DFT-HSE06 run on Ti₅In₃ (space group No. 65), lattice parameters set to Ti₅Mg₃ values finished: density of states within about 0.2 eV of the Fermi level = 0.602 states/eV per atom
r2SCAN+D3(BJ) run on C2H5N3S3 (space group Cc) finished: hole mass (harmonic mean over directions) = 3.345 m_e
PBEsol+DMFT run on Zr₃NbTi₂Ge₄ (space group No. 38), +1.6% biaxial (100) strain at constant perpendicular cell length finished: largest lasting moment of a d shell in the paramagnet = 0.304 μB, largest instantaneous moment of a d shell = 1.751 μB, mass enhancement of the quasiparticles = 1.160
SevenNet-l3i5 (machine-learned potential) run on ScMnGe (space group No. 62) (remark: not the ground state) finished: elastic Debye temperature = 318.2 K